Simulation summary

Formula  Symmetry  Case  Theory  Remark  Result
HfPdMn  I4mm  -  TM  -  density of electronic states g(E) within roughly 0.4 eV on either side of the Fermi level 0.597 states/eV per atom; maximum local spin moment 3.280 Bohr magnetons
Mg2GdPt9  R-3m  fixed Mg2GdNi9 cell  PBEsol+SOC  -  density of electronic states g(E) within roughly 0.4 eV on either side of the Fermi level 0.489 states/eV per atom; maximum local spin moment 6.685 Bohr magnetons; maximum on-site orbital magnetic moment (absolute value) 0.057 Bohr magnetons
BaFePtO6  P-31c  fixed BaRuPtO6 cell  PBEsol  -  density of electronic states g(E) within roughly 0.4 eV on either side of the Fermi level 0.505 states/eV per atom; degree of spin polarisation around E_F 25.16 %; maximum local spin moment 1.957 Bohr magnetons
Nb3Mo13  Amm2  under an applied pressure of 5 GPa  r2SCAN  -  density of electronic states g(E) within roughly 0.4 eV on either side of the Fermi level 0.520 states/eV per atom
In2Au4BiSb  Amm2  -  PBEsol  -  density of electronic states g(E) within roughly 0.4 eV on either side of the Fermi level 0.379 states/eV per atom
BaCaIr2O8  C2  -  SOGGA  -  density of electronic states g(E) within roughly 0.4 eV on either side of the Fermi level 0.596 states/eV per atom; degree of spin polarisation around E_F 41.26 %; maximum local spin moment 0.492 Bohr magnetons
CoAg2Ni6Cu6  Fmm2  under an applied pressure of 2 GPa  OFR2  -  density of electronic states g(E) within roughly 0.4 eV on either side of the Fermi level 0.856 states/eV per atom; degree of spin polarisation around E_F -52.72 %; maximum local spin moment 1.777 Bohr magnetons
Ta3Co4Ge4  Immm  -  PBEsol  -  density of electronic states g(E) within roughly 0.4 eV on either side of the Fermi level 0.592 states/eV per atom
FeCoNi6  Cmcm  ε_biax = +0.5% in the (010) plane  HSE06  -  density of electronic states g(E) within roughly 0.4 eV on either side of the Fermi level 0.299 states/eV per atom; degree of spin polarisation around E_F -29.54 %; maximum local spin moment 3.410 Bohr magnetons
Nb2Co2GeSi  Pmc21  under an applied pressure of 16 GPa  PBEsol  -  density of electronic states g(E) within roughly 0.4 eV on either side of the Fermi level 0.517 states/eV per atom
LaCoNb2O7Br  P4/mmm  (001) in-plane biaxial strain of +1.5%, no out-of-plane cell relaxation  r2SCAN  -  density of electronic states g(E) within roughly 0.4 eV on either side of the Fermi level 0.240 states/eV per atom; degree of spin polarisation around E_F -96.94 %; maximum local spin moment 2.646 Bohr magnetons; energy difference ΔE with respect to the unstrained lattice 5.873 meV atom⁻¹; average in-plane normal stress (+ tensile, − compressive) 4.410 GPa
VMo3Se7Te  P3m1  -  HSE06+D3(BJ)  -  density of electronic states g(E) within roughly 0.4 eV on either side of the Fermi level 0.082 states/eV per atom; degree of spin polarisation around E_F 30.29 %; maximum local spin moment 1.308 Bohr magnetons
RhCo3Ni2Ga6  I4/mmm  -  HISS  -  density of electronic states g(E) within roughly 0.4 eV on either side of the Fermi level 0.204 states/eV per atom; degree of spin polarisation around E_F -2.08 %; maximum local spin moment 1.724 Bohr magnetons
NbV2W9  Immm  -  HSE06  -  density of electronic states g(E) within roughly 0.4 eV on either side of the Fermi level 0.348 states/eV per atom
Nb3AlN2  P63/mmc  -3% biaxial strain in the (0001) plane, other dimensions held  LDA  -  density of electronic states g(E) within roughly 0.4 eV on either side of the Fermi level 0.628 states/eV per atom
MoW3Te8  P-1  -  r2SCAN+D3(BJ)-ATM  -  density of electronic states g(E) within roughly 0.4 eV on either side of the Fermi level 0.239 states/eV per atom
Ni2SSe  P42/mcm  -  SCAN  -  density of electronic states g(E) within roughly 0.4 eV on either side of the Fermi level 0.578 states/eV per atom
Ba3SrV2O8  Amm2  -  PBEsol  -  density of electronic states g(E) within roughly 0.4 eV on either side of the Fermi level 0.336 states/eV per atom; degree of spin polarisation around E_F 69.62 %; maximum local spin moment 0.734 Bohr magnetons
Ni6CoSi7  P4/mmm  ε_biax = -1.5% in the (100) plane  PBEsol  -  density of electronic states g(E) within roughly 0.4 eV on either side of the Fermi level 0.375 states/eV per atom; average in-plane normal stress (+ tensile, − compressive) -0.633 GPa
Ta3Nb2CrC6  P3m1  -  LDA  -  density of electronic states g(E) within roughly 0.4 eV on either side of the Fermi level 0.411 states/eV per atom; degree of spin polarisation around E_F 16.55 %; maximum local spin moment 1.601 Bohr magnetons
LuFeNO  P4/mmm  spins parallel  rev-vdW-DF2  -  density of electronic states g(E) within roughly 0.4 eV on either side of the Fermi level 0.652 states/eV per atom; degree of spin polarisation around E_F -73.53 %; maximum local spin moment 3.361 Bohr magnetons
NbZr3Se6Te2  P3m1  fixed NbMo3Se6Te2 cell  OFR2  -  density of electronic states g(E) within roughly 0.4 eV on either side of the Fermi level 0.730 states/eV per atom
Nb11Ta  Cmmm  -  HSE06  -  density of electronic states g(E) within roughly 0.4 eV on either side of the Fermi level 1.187 states/eV per atom
Ta2MnAu9  P4/mmm  -  PBEsol  doubtful  density of electronic states g(E) within roughly 0.4 eV on either side of the Fermi level 1.102 states/eV per atom
Y6In3O2  I4/mmm  -  HSE06  -  density of electronic states g(E) within roughly 0.4 eV on either side of the Fermi level 0.385 states/eV per atom
CoGa2O6  Pnnm  AFM, alternating (001) planes  optB88-vdW  -  density of electronic states g(E) within roughly 0.4 eV on either side of the Fermi level 0.582 states/eV per atom; maximum local spin moment 1.062 Bohr magnetons
Ba5ZnCd5  Amm2  ε_biax = -1% in the (001) plane  PBEsol  -  density of electronic states g(E) within roughly 0.4 eV on either side of the Fermi level 0.874 states/eV per atom; energy difference ΔE with respect to the unstrained lattice 0.944 meV atom⁻¹; average in-plane normal stress (+ tensile, − compressive) -0.430 GPa
TaMnSe5  P21/m  -  r2SCAN+rVV10  not the ground state  density of electronic states g(E) within roughly 0.4 eV on either side of the Fermi level 0.278 states/eV per atom; degree of spin polarisation around E_F 65.48 %; maximum local spin moment 3.791 Bohr magnetons
Zr6MnAu  Cmmm  -  PBEsol  -  density of electronic states g(E) within roughly 0.4 eV on either side of the Fermi level 1.029 states/eV per atom; energy relative to the I4/mmm ordering -44.20 meV atom⁻¹
Fe6Cu3PdNi2  P4/mmm  ε_biax = -2.25% in the (001) plane  r2SCAN  -  density of electronic states g(E) within roughly 0.4 eV on either side of the Fermi level 0.604 states/eV per atom; degree of spin polarisation around E_F -54.32 %; maximum local spin moment 3.018 Bohr magnetons; energy difference ΔE with respect to the unstrained lattice 9.795 meV atom⁻¹; average in-plane normal stress (+ tensile, − compressive) -6.208 GPa
LaCu3O4  Pm-3n  -  HSE12s  -  density of electronic states g(E) within roughly 0.4 eV on either side of the Fermi level 0.326 states/eV per atom
Hf3Ti2Se9Te  P3m1  -4.5% [11-20] uniaxial strain  LDA  doubtful: the average over energy may be far from the value at the Fermi level itself, and can even change the other way  density of electronic states g(E) within roughly 0.4 eV on either side of the Fermi level 0.276 states/eV per atom